{"compound": "B8 AlP", "system": "magnesium substitutional on aluminum, substitution level 1/18", "method": "PET-OMat-S (machine-learned potential)", "substitution energy [eV]": 0.10}
{"compound": "RbBiF6", "space_group": "R-3", "system": "(11-20) surface, 11.7 Å film", "method": "HSE06", "electron affinity [eV]": 6.04}
{"compound": "BiSbSe3", "space_group": "Pmn2_1", "system": "nanosheet, 3-layer-thick film", "method": "r2SCAN+D4", "hole mass (harmonic mean over directions) [m_e]": 0.652}
{"compound": "YCuP", "system": "(11-20)-oriented film, thickness ≈ 8 Å, indices referred to the ordered cell, Ag substituted for the outermost Cu", "method": "HISS", "calculated band gap [eV]": 0.00}
{"compound": "CsMoO3", "space_group": "P2_1/m", "system": "(001) slab, 14.2 Å thick film", "method": "BLYP", "electron affinity [eV]": 1.66}
{"compound": "Ga2Al3PAs4", "space_group": "R3m", "system": "(11-20) slab, 8.0 Å thick film", "method": "HISS", "ionization potential [eV]": 6.03}
{"compound": "FrLi2As", "space_group": "Pmmn", "method": "HISS", "calculated band gap [eV]": 1.17}
{"compound": "Hf5In", "space_group": "P-62m", "method": "LDA", "remark": "doubtful: it includes the strain energy of another functional's geometry", "energy of formation [eV per atom]": -0.04}